According to the bands' velocities (r2SCAN, with PBEsol's spin-orbit correction), Ta3NbSe2 (P4mm) has a ħω_p (r2SCAN, incl. any SOC correction) of 2.48 eV. At the the bands' velocities (r2SCAN, with PBEsol's spin-orbit correction) level, tetragonal Y4ThN5 (I4/m) shows a ħω_p (r2SCAN, incl. any SOC correction) of 4.08 eV. At the the bands' velocities (r2SCAN, with PBEsol's spin-orbit correction) level, rhombohedral Sr2PtGa (R3m) shows a ħω_p (r2SCAN, incl. any SOC correction) of 4.14 eV. According to the bands' velocities (r2SCAN, with PBEsol's spin-orbit correction), B2 W0.5Mo0.5 (Pm-3m) has a ħω_p (r2SCAN, incl. any SOC correction) of 6.92 eV. At the the bands' velocities (r2SCAN, with PBEsol's spin-orbit correction) level, hexagonal YPtIn (P-62m) shows a ħω_p (r2SCAN, incl. any SOC correction) of 3.45 eV. At the the bands' velocities (r2SCAN, with PBEsol's spin-orbit correction) level, La3Ta2N6 (I4/mmm) shows a ħω_p (r2SCAN, incl. any SOC correction) of 2.71 eV. According to the bands' velocities (r2SCAN, with PBEsol's spin-orbit correction), hR24-WB3 (R-3m) has a ħω_p (r2SCAN, incl. any SOC correction) of 2.86 eV. According to the bands' velocities (r2SCAN, with PBEsol's spin-orbit correction), Hf2TiC3 (P-3m1) has a ħω_p (r2SCAN, incl. any SOC correction) of 3.53 eV. According to the bands' velocities (r2SCAN, with PBEsol's spin-orbit correction), 1T-TiTe2 has a ħω_p (r2SCAN, incl. any SOC correction) of 2.25 eV. According to the bands' velocities (r2SCAN, with PBEsol's spin-orbit correction), tetragonal TaW7 (P4/mmm) has a ħω_p (r2SCAN, incl. any SOC correction) of 5.84 eV. At the the bands' velocities (r2SCAN, with PBEsol's spin-orbit correction) level, ScHf4N4 (I4/m) shows a ħω_p (r2SCAN, incl. any SOC correction) of 4.08 eV. At the the bands' velocities (r2SCAN, with PBEsol's spin-orbit correction) level, Sc2SbO (Pmmn) shows a ħω_p (r2SCAN, incl. any SOC correction) of 3.36 eV. According to the bands' velocities (r2SCAN, with PBEsol's spin-orbit correction), Sr2Au (Pnnm) has a ħω_p (r2SCAN, incl. any SOC correction) of 2.94 eV. According to the bands' velocities (r2SCAN, with PBEsol's spin-orbit correction), Sc4Ir7Si6 (Im-3m) has a ħω_p (r2SCAN, incl. any SOC correction) of 2.46 eV. At the the bands' velocities (r2SCAN, with PBEsol's spin-orbit correction) level, orthorhombic ZrCuSn (Pnma) shows a ħω_p (r2SCAN, incl. any SOC correction) of 3.18 eV. According to the bands' velocities (r2SCAN, with PBEsol's spin-orbit correction), hexagonal Sc3Hf2Sb3 (P6_3/mcm) has a ħω_p (r2SCAN, incl. any SOC correction) of 3.18 eV.